Calculated properties

Formula, Space group, Functional, Remark, ΔE_mix vs. R3m TaSe2H and R3m NbSe2H [meV/atom]
Ta2NbSe6H3, "Cm, #8", r²SCAN+rVV10, doubtful: it includes the strain energy of another functional's geometry, -0.634